N3≡Ga• dangling bond near the SiO2/GaN polar-face interfaces, 0.7 Å into the GaN from interface 1, the Ga face, (0001), of GaN against SiO2, total charge 0, reaction: among the atoms of Ga-Cl + H2O, a step that breaks Ga-O, Ga-O and Ga-Cl and forms Ga-Cl, Ga-O and Ga-O | r2SCAN+rVV10 (remark: one path at one site in one model; a more direct path may be much lower; not checked against measurements) | forward barrier height: 1.33 eV | energy of the transition state relative to the final state: 1.69 eV
amorphous In-Ga-Zn oxide (In:Ga:Zn = 1:4:1), Ga atom (bonded to 5 O at 1.86 to 2.12 Å), defect-free, quenched sample 7 | HSE06 on r2SCAN geometries (remark: such values missed their lab check; a learned potential made the glass; the sign means little, as η is near 1) | C_Q(⁷¹Ga): -18.7 MHz
Zr in place of one Rh atom 1.2 Å below the Rh(110) surface | RPBE on rescaled rev-vdW-DF2 geometries (remark: the same calculation in rev-vdW-DF2 missed its lab check on pure metals) | substitution energy E_sub (Zr on the Rh site, elemental solid reference states): -2.58 eV | E_segr from a like site at 5.2 Å depth to this site (negative if exothermic): -0.41 eV
amorphous indium gallium zinc oxide with an atomic ratio of In:Ga:Zn = 1:3:6, O atom (neighbours Ga at 1.90 Å (which has 4 O), Zn at 1.97 Å (4 O), Zn at 1.98 Å (4 O), Zn at 2.06 Å (3 O); 2.71 Å from the defect) at an O vacancy holding one H (charge +1; as H on metal; the missing O was bonded to 4 Zn; nearest metals Zn at 2.0 Å, Zn at 2.0 Å, Zn at 2.9 Å, Zn at 2.9 Å and Zn at 3.3 Å) | r²SCAN (remark: not checked against measurements; a learned potential made the glass; without the cell's charged background, about 0.2 eV higher per unit of positive charge; with the core hole its sign may differ) | initial-state O 1s core-level binding energy shift relative to the O average in the defect-free film: 0.64 eV | initial-state O 1s core-level binding energy shift relative to the same atom in the defect-free structure: 0.37 eV